First-principles data

compound & system & method & remark & result \\
\hline
bimolecular gas-phase exchange InF$_{3}$ + AlH(CH$_{3}$)$_{2}$ → InHF$_{2}$ + Al(CH$_{3}$)$_{2}$F & - & r2SCAN-D4//ωB97X-D3(BJ) & not checked against measurements & reaction enthalpy at 298 K -181.7 kJ/mol \\
gas-phase reaction Mo(CO)5 + Si(OH)2(OSiH3)2 → MoH(OSi(OH)(OSiH3)2)(CO)5 & second reactant: a molecular model of a geminal silanol; surface modeled: silica & r2SCAN-D4//ωB97X-D3(BJ) & not checked against measurements & reaction enthalpy at 298 K -13.2 kJ/mol \\
the gas-phase reaction Ge(OtBu)4 + H2O → Ge(OH)(OtBu)3 + tBuOH & - & ωB97M(2)//PBE0-D3(BJ) & not checked against measurements & reaction enthalpy at 298 K 9.3 kJ/mol \\
gas-phase reaction CH3CH(CH3)CHC(CH3)CH3 → CH3C(CH3)CC(CH3)CH3 + H2 & - & CCSD(T)//PBE0-D3(BJ) & not checked against measurements & reaction enthalpy at 298 K 158.5 kJ/mol \\
gas-phase reaction Ir(hfac)(cod) + H2 → IrH(cod) + Hhfac & cod: 1,5-cyclooctadiene, hfac: hexafluoroacetylacetonato & ωB97M-V//PBE0-D3(BJ) & not checked against measurements & reaction enthalpy at 298 K 208.3 kJ/mol; Gibbs energy of reaction at 298 K and 1 bar 181 kJ/mol; Gibbs energy of reaction at 500 K and 1 bar 161 kJ/mol; Gibbs energy of reaction at 700 K and 1 bar 142 kJ/mol \\
gas-phase reaction CHCOH → CHCO + H & - & CCSD(T)//PBE0-D3(BJ) & - & reaction enthalpy at 298 K 300.4 kJ/mol \\
bimolecular gas-phase exchange MoF$_{6}$ + TiCl$_{4}$ → MoClF$_{5}$ + TiCl$_{3}$F & - & CCSD(T)//ωB97X-D3(BJ) & not checked against measurements & reaction enthalpy at 298 K 9.8 kJ/mol \\
the gas-phase reaction Al(CH3CH(CH3)O)I2 → Al(CH3)I2 + CH3CHO & - & ωB97M(2)//PBE0-D3(BJ) & not checked against measurements & reaction enthalpy at 298 K 162.0 kJ/mol \\
gas-phase reaction CH3 → CH2 + H & - & optB88-vdW//PBE0-D3(BJ) & - & reaction enthalpy at 298 K 461.4 kJ/mol \\
gas-phase reaction AlHMe2 + NH3 → AlMe2(NH2) + H2 & - & PBE0-D3(BJ) & not checked against measurements & reaction enthalpy at 298 K -83.0 kJ/mol; reaction entropy at 298 K and 1 bar -34 J/(mol K) \\
gas-phase reaction Mo(NtBu)2(NMe2)2 + SiH4 → Mo(NtBu)2H(NMe2) + SiH3(NMe2) & - & PBE0-D3(BJ) & not checked against measurements & reaction enthalpy at 298 K 17.2 kJ/mol; reaction entropy at 298 K and 1 bar 36 J/(mol K) \\
gas-phase protolysis Mo(CH2CHCH2)Cp(CO)2 + CH3OH → Mo(CH3O)Cp(CO)2 + CH3CHCH2 & - & PBE0-D3(BJ)//ωB97X-D3(BJ) & the same calculation in ωB97M-V missed its lab check on transition metals' reaction enthalpies & reaction enthalpy at 298 K 59.6 kJ/mol \\